| Crystal | Space group | System | Theory | Remark | Substitution energy E$_{sub}$ [eV] |
|---|---|---|---|---|---|
| Sr$_2$Au$_2$Bi | No. 127 | Cu$_{Au}$, 1/12 substitution | HSE06 | doubtful: it includes the strain energy of another functional's geometry | 0.92 |
| CaTaAs$_2$ | No. 166 | Sr$_{Ca}$, 1/7 substitution | r2SCAN | - | 0.24 |
| TiPt$_2$SSe$_5$ | No. 156 | I$_{S}$, 1/4 substitution | HSE06+D3(BJ) | - | 0.84 |
| HfTaSe$_3$Te | No. 156 | Sb$_{Te}$, 1/4 substitution | rev-vdW-DF2 | doubtful: it includes the strain energy of another functional's geometry | 0.82 |
| LaAu$_7$Zn$_5$ | No. 5 | Pt$_{Au}$ (next to 9 Au, 1 La and 4 Zn), 1/14 substitution | PET-OMat-S (machine-learned potential) | doubtful | -0.17 |
| zinc-blende mercury sulfide | - | Co$_{Hg}$, 1/16 substitution | PET-OMat-S+D3(BJ) (machine-learned potential) | - | 0.09 |
| GeSb4STe6 | P-3m1 | Bi substituting for Sb (next to 6 Te), 1 in 12 | LDA | doubtful: it includes the strain energy of another functional's geometry | -0.19 |
| YRu6As4 | P-6m2 | Pb substituting for As (9-fold site), 1 in 12 | PET-MAD-S 1.6 (machine-learned potential) | - | 3.27 |
| TaP (tantalum phosphide) | No. 109 | B$_{P}$, 1/18 substitution | PBEsol | doubtful | 2.25 |
| Ru$_2$Al$_3$ | No. 139 | Nb$_{Ru}$, 1/10 substitution | MACE-MPA-0 (machine-learned potential) | - | 1.63 |
| Ag3AsO4 | R3c | P substituting for O (1-fold site), 1 in 16 | MACE-MPA-0 (machine-learned potential) | - | 1.53 |
| D024 TiPt$_3$ | - | Si$_{Pt}$ (site 2 of 2), 1/24 substitution | LAK | doubtful: it includes the strain energy of another functional's geometry | 0.70 |
| NbCrN | No. 129 | B$_{N}$, 1/8 substitution | HSE06 | - | 2.22 |
| GeBi$_4$Te$_7$ | No. 164 | Sr$_{Bi}$ (site 2 of 2), 1/16 substitution | rVV10 | - | -2.12 |
| K$_2$InBiBr$_6$ | No. 146 | Cd$_{In}$, 1/4 substitution | r2SCAN | doubtful | 0.59 |
| β-Al2TiO5 | Cmcm | Se substituting for O (next to 2 Al and 1 Ti), 1 in 30 | r2SCAN | - | 5.87 |
| Hf$_6$ZrN$_7$ | No. 12 | C$_{N}$ (site 3 of 4), 1/21 substitution | SevenNet-0 (machine-learned potential) | - | 1.15 |
| Y$_3$Pd$_8$Au | No. 8 | Ag$_{Pd}$ (site 4 of 4), 1/24 substitution | r2SCAN | doubtful: the cells may differ in a second way, such as a distortion that only some of them made, so their differences needn't come from the stated change | 0.64 |
| Zr$_2$Ti$_2$VC$_5$ | No. 166 | B$_{C}$ (next to 3 Ti and 3 Zr), 1/20 substitution | PET-OMAD-S (machine-learned potential) | - | 1.22 |
| Ba$_2$Au$_7$Bi | No. 115 | Sb$_{Bi}$, 1/4 substitution | PBEsol | - | -0.18 |
| Ag$_4$SiO$_4$ (silver orthosilicate) | No. 86 | Cr$_{Si}$, 1/4 substitution | r2SCAN | doubtful | 2.95 |
| RhSn2 | I4/mcm | Nb substituting for Rh, 1 in 8 | r2SCAN | - | 1.27 |
| gamma′-TaCo$_3$ | - | Au$_{Ta}$, 1/8 substitution | r2SCAN | - | 1.71 |
| La$_6$Sn$_2$NO | No. 225 | As$_{N}$, 1/4 substitution | rVV10 | doubtful: it includes the strain energy of another functional's geometry | 2.69 |
| WPt6Au | P4/mmm | Cu substituting for Au, 1 in 4 | r²SCAN+SOC | doubtful: it includes the strain energy of another functional's geometry | -0.43 |
| Ta$_3$AlC$_2$ MAX phase | - | Mg$_{Al}$, 1/8 substitution | r2SCAN | - | 0.92 |
| ScInGaN$_3$ | No. 156 | Y$_{Sc}$ (site 2 of 2), 1/6 substitution | r²SCAN+D3(BJ) | doubtful: it includes the strain energy of another functional's geometry | 0.75 |
| SrSc$_2$Te$_4$ | No. 11 | Ba$_{Sr}$, 1/4 substitution | r2SCAN | - | -0.20 |
| La$_2$RhBi$_4$ | No. 115 | Si$_{Bi}$ (site 2 of 3), 1/16 substitution | PET-OMat-S (machine-learned potential) | - | 1.24 |
| Ta$_2$GaC MAX phase | No. 194 | S$_{C}$, 1/8 substitution | PBEsol | doubtful | 2.27 |
| CuAl3P2Se2 | P-4m2 | Sn substituting for P, 1 in 8 | r²SCAN+D3(BJ) | - | 3.04 |
| MgLa$_3$Bi$_5$ | No. 193 | Cd$_{Bi}$ (8-fold site), 1/20 substitution | vdW-DF2 | doubtful: it includes the strain energy of another functional's geometry | 0.00 |